DFT results

PBEsol on HSE06 geometries predicts that Mg on Al's site next to interstitial H in theta-Al2O3 [C2/m] (charge -1, spin 1/2, on the Al site with 6 O at a mean 1.93 Å, about C1 symmetry, nucleus: O with 3 Al at 1.78 to 1.87 Å, 2.25 Å from the atom with the most spin) (remark: this charge is never the stable one) has an isotropic ¹⁷O hyperfine coupling a of -41.4 MHz, an axial ¹⁷O hyperfine coupling b (A∥ = a + 2b) of -6.82 MHz, a quadrupole coupling eQVzz/h of ¹⁷O of 2.76 MHz and a net spin on the atom (in its Voronoi cell) of 0.042 electrons.
r²SCAN+rVV10 gives a bilayer of GaSe-type Ga2SSe (Se-Ga-Ga-S from the bottom) on PtSe2 sliding from AbC AccA to AbC BaaB stacking (sites lettered from the bottom, anions in capitals, strained to a common lattice) (remark: not checked against measurements) a lattice constant of 3.675 Å, a biaxial strain of the PtSe2 layer of -0.32 %, a biaxial strain of the GaSe-type Ga2SSe (Se-Ga-Ga-S from the bottom) layer of 0.31 %, a magnitude of the electrostatic potential step across a lone GaSe-type Ga2SSe layer on this lattice of 0.214 V, a change in the electrostatic potential step (vacuum above minus below) of -95.7 mV and a switchable 2D polarization (half the magnitude of the change in the vertical dipole per area) of 0.424 pC/m.
r2SCAN predicts that S interstitial migration in cubic yttrium oxide [Ia-3] (path: the lowest for long-range travel, charge +2) (remark: not checked against measurements) has a migration barrier at a hydrostatic volume change of -1.5% of 1.250 eV, a migration barrier at a hydrostatic volume change of +1.5% of 1.284 eV, a migration barrier at -2% biaxial strain in the (001) plane in the most favourable orientation of 1.134 eV, a migration barrier at +2% biaxial strain in the (001) plane in the most favourable orientation of 1.301 eV, a migration barrier at -1% strain under uniaxial stress along [110] in the most favourable orientation of 1.267 eV and a migration barrier at +1% strain under uniaxial stress along [110] in the most favourable orientation of 1.207 eV.
ωB97M-V/C-PCM//B3LYP-D4 gives F⁻-mediated splitting of GeH<sub>2</sub>(SiH<sub>3</sub>)-SiH<sub>3</sub> (SiGe model cluster) at its Ge–Si bond under aqueous conditions (2 further explicit waters, etchant at 1 mol/L, direct path with no adduct) (remark: this method missed its lab check; the change with temperature is unreliable; ωB97M-V's barriers for Ge and SiGe are far above those from measured etch rates) a log10 of the Eyring rate per bond in s⁻¹ (80 °C, 1 mol/L of etchant) of -10.7.
ωB97M-V/SMD//B3LYP-D4 predicts that aqueous-phase Si–N bond cleavage by H2O, aided by NH<sub>3</sub>, in the SiO_xN_y model cluster Si(OSiH<sub>3</sub>)(NH<sub>2</sub>)<sub>2</sub>-NHSiH<sub>3</sub> (3 further explicit waters, etchant at 1 mol/L, associative path) (remark: this method missed its lab check) has a Gibbs energy of the fourth intermediate relative to the separated reactants (adduct, 25 °C) of 43.5 kJ/mol, a Gibbs energy of the fifth intermediate relative to the separated reactants (adduct, 25 °C) of 21.2 kJ/mol, a Gibbs energy of the sixth transition state relative to the separated reactants (Si-N breaks, 25 °C) of 26.7 kJ/mol and a Gibbs energy of the product complex relative to the separated reactants (25 °C) of -31.0 kJ/mol.
PBEsol predicts that interstitial Ni in cubic BAs [F-43m] (in the lowest form on its migration path) (remark: not checked against measurements) has a relaxation volume (charge 0) of 7.9 Å³.
HSE06 gives a Ge dangling bond (backed by three Ge) near the interface of SiO2 on Ge(001) (1.1 Å into the Ge from interface 2, total charge 0, reaction: Ge• + H2O → Ge-OH + H) (remark: one path at one site in one model; the released atom ends up bonded, not free; not checked against measurements) a reaction energy (final less initial state) of 1.20 eV.
r²SCAN+rVV10 gives Sb_3/CoSi<sub>2</sub>(111) (bare, Si-Co-Si-terminated) (unreacted with the surface) (remark: this method missed its lab check) an energy of the heaped or upright form less the flat-lying form of 2.28 eV.